compound  symmetry  system  method  remark  result
Si2H6* → 2 SiH3* on Si-terminated TaSi2(10-12) with 6.5 nm⁻² of preadsorbed I  -  slab cell with a surface area of 1.53 nm²  harmonic transition-state theory on r2SCAN+rVV10//rev-vdW-DF2  the same calculation in rev-vdW-DF2 missed its lab check on clean surfaces' barriers; the surface itself rearranges; the layer rearranges into a higher form than its reference, and a lower one may exist; the search may have missed a lower arrangement of the layer; any barrier to entering the layer is left out; no saddle, and the path may rise further  common logarithm of the reaction probability per surface collision from the gas phase at 300 °C, layer blocking not included -16.9
H-covered diamond(110)  -  neutral Ge atom on C's site, 1.07 nm² cell  RPBE//r2SCAN+rVV10  r2SCAN+rVV10 missed its lab check  E_seg (atomic layer 5 → 1, negative = favorable) -3.23 eV; E_seg (atomic layer 5 → 2, negative = favorable) -1.18 eV; third-atomic-layer segregation energy referenced to the fifth atomic layer (negative if exothermic) -0.29 eV; segregation energy from layer 5 to layer 4, negative if favorable -0.06 eV
SnS2 (tin sulfide)  P-3m1  1T, tensile strain along [10-10] with all other stresses allowed to relax  optB88-vdW  the same calculation in r2SCAN+rVV10 missed its lab check; in r2SCAN+rVV10 an instability sets in before the peak  tensile σ_ideal (first true-stress peak) 9.35 GPa
Br-doped ZnTe (F-43m, 5.6×10²⁰ cm⁻³, 3.12% of Te sites substituted)  -  regular array of uncharged dopant atoms, r2SCAN+rVV10-optimized cell of the undoped host, spin-orbit effects omitted  r2SCAN  not checked against measurements  band velocity at the Fermi surface normalized to the undoped band's (corrected for the dopant array's band folding) 0.98; spectral weight retained by the unfolded band at E_F 94 %; bromine admixture in the band at the Fermi energy 3.4 %; percentage contribution of the replaced atom to the undoped band at the Fermi level 1.4 %